DFT results

[rev-vdW-DF2//r2SCAN+rVV10] α-quartz SiO₂(0001) with 9.7 geminal silanols per nm², after replacing 9.7 OH per nm² by Cl, lateral cell area of 1.44 nm² (remark: a rebuilt layer, which a real surface needn't reach): shift of the vacuum level from the unmodified surface (against the potential deep in the slab) = 0.34 eV
[HSE06 ΔSCF on r2SCAN geometries] amorphous In-Ga-Zn oxide (In:Ga:Zn = 1:1:2), O atom (neighbours Zn at 1.95 Å (which has 4 O), Zn at 1.99 Å (5 O), Zn at 2.06 Å (5 O), In at 2.16 Å (6 O)), defect-free, quenched sample 6 (remark: not checked against measurements; a learned potential made the glass): core-level O 1s binding-energy shift (relative to its element's mean in the defect-free film) = -0.46 eV
[ωB97X-D3(BJ)] GeCl₄ + Si₂H₆ → GeHCl₃ + SiH₃SiH₂Cl (gas-phase ligand exchange): reaction entropy at 298 K and 1 bar = 29.0 J/(mol K), zero-point contribution to the reaction enthalpy = 3.0 kJ/mol
[PBE0-D3(BJ)//ωB97X-D3(BJ)] an intermediate of the gas-phase silylation Ir(CH2CHCH2)(CO)3 + Si2H6 → Ir(SiH3)(CO)3 + SiH3CH2CHCH2, singlet, whose only reacting bonds are the old Ir-C and the new Ir-Si (remark: not checked against measurements): enthalpy at 298 K relative to the separated reactants = -73.6 kJ/mol
[r2SCAN+rVV10//rev-vdW-DF2] the reaction Al(N(CH3)2)2(Me-amd)* → Al(N(CH3)2)(Me-amd)* + N(CH3)2* on Al/Co-terminated CoAl(110), Me-amd: N,N'-dimethylacetamidinate (remark: the same calculation in rev-vdW-DF2 missed its lab check; the program warned about an electronic state; a lower path, on which other bonds change too, may exist; the slab's lower magnetic state isn't used): activation barrier from the adsorbed reactant = 0.53 eV, energy of the transition state relative to the gas-phase reactant = -1.94 eV
[LAK on r2SCAN geometries] a-InZnO (In:Zn = 1:3), nearest metal to an H on metal at an O vacancy holding two H (charge +2) (remark: such values missed their lab check; a learned potential made the glass): size of the quadrupole coupling C_Q of ⁶⁷Zn (mean over 4 sites where that is Zn) = 17.1 MHz, size of the quadrupole coupling C_Q of ⁶⁷Zn (lowest of 4 sites where that is Zn) = 11.2 MHz, size of the quadrupole coupling C_Q of ⁶⁷Zn (highest of 4 sites where that is Zn) = 24.7 MHz, scatter (1σ) of the size of the quadrupole coupling C_Q of ⁶⁷Zn (over 4 sites where that is Zn) = 5.7 MHz
[RPBE] yttrium monosilicide (space group No. 63), Si self-interstitial (Siᵢ) (remark: the same calculation in r2SCAN missed its lab check on diffusion in compounds; a lower path may exist): migration barrier (along a) = 1.22 eV, activation energy of diffusion, formation plus migration (along a, stoichiometric crystal at 300 °C) = 4.15 eV, migration barrier (along b) = 1.22 eV, activation energy of diffusion, formation plus migration (along b, stoichiometric crystal at 300 °C) = 4.15 eV, migration barrier (along c) = 0.79 eV, activation energy of diffusion, formation plus migration (along c, stoichiometric crystal at 300 °C) = 3.73 eV
[ωB97X-D3(BJ)] gaseous ReOCl2, name: dichlorooxorhenium: Hirshfeld charge on the Re atom = 0.42 e, Hirshfeld charge on the O atom = -0.21 e, Hirshfeld charge on each Cl atom = -0.11 e, Hirshfeld spin population on the Re atom = 0.85, Hirshfeld spin population on the O atom = -0.04, Hirshfeld spin population on each Cl atom = 0.09
[HSE06] a Si dangling bond (backed by three N) with Al in place of the Si near the interface of SiO2 on Si3N4, 2.0 Å into the amorphous Si3N4 from interface 1 (remark: one site in one model; a hybrid's energy for a metal is a doubtful reference; not checked against measurements): passivation reaction energy (negative if exothermic) exchanging atoms with fcc Al and Si (Fermi level at mid-gap of amorphous Si3N4) = -0.83 eV
[rev-vdW-DF2] SiBr2N(CH3)2 adsorbed on Si-terminated tetragonal WSi2(112) (remark: this method missed its lab check): formation energy (against CH4(g), NH3(g), SiH4(g), HBr(g) and H2(g)) = -2.04 eV
[RPBE//r2SCAN+rVV10] initially clean RuAl(110) after adsorption of 23.9 O atoms per nm², lateral cell area of 1.00 nm² (remark: a rebuilt layer, which a real surface needn't reach; r2SCAN+rVV10 missed its lab check on level shifts; r2SCAN+rVV10's magnetism here may be an artefact): work function = 4.27 eV, change in work function from the unmodified surface = -0.31 eV
[r2SCAN+rVV10] Ni adatom on a free-standing 1H-WSe₂ monolayer containing a single top-layer Se vacancy, at the site where it settles coming from above: Bader charge of Ni = -0.12 e, Hirshfeld moment of Ni = 0.00 μB, net spin moment = 0 μB, shortest Ni-W distance = 2.47 Å
[r²SCAN] an O vacancy near the interface of Hf0.5Zr0.5O2/SiO2 on Si(001), 1.7 Å into the amorphous SiO2 from interface 3, the second interface of SiO2 with Hf0.5Zr0.5O2, at a site bonded to 2 Si (remark: one site in one model; shallow levels aren't counted): stable charge across the gap of Si = 0.00 e
[DD-PBE0 on HSE06 geometries] diamond cubic silicon, substitutional Mo impurity (MoSi), charge 0, spin 1, about Td symmetry, nucleus: Si with 4 Si at 2.35 to 2.36 Å, 3.89 Å from the atom with the most spin, mean of 12 alike (remark: the isotropic part lacks core polarization): isotropic ²⁹Si hyperfine coupling a = -15.3 MHz, axial ²⁹Si hyperfine coupling b (A∥ = a + 2b) = -1.04 MHz
[r2SCAN ΔSCF on r2SCAN+rVV10 geometries] amorphous InGaZnO₄ with a surface OH density of 6.9 nm⁻², surface Ga atom (bonded to 4 O; 2.0 Å below the surface's top heavy atom; one of 2 alike) (remark: its lab check passed, but had no case like this; one small patch, and a learned potential made the glass; the surface is metastable, as it has a lower form): core-level Ga 2p3/2 binding-energy shift (relative to the substrate's own line) = 0.18 eV, initial-state part of the Ga 2p3/2 shift (relative to the substrate's own line) = -0.20 eV, final-state (screening) part of the Ga 2p3/2 shift (relative to the substrate's own line) = 0.38 eV
[LDA] tetragonal (P42/nmc) Hf0.25Zr0.75O2 with uncompensated vacancies on 3.12% of the O sites, stress-free, one quasi-random Zr24Hf8O62 cell (remark: not checked against measurements): shortest edge of the pseudocubic cell = 5.020 Å, middle edge of the pseudocubic cell = 5.020 Å, longest edge of the pseudocubic cell = 5.101 Å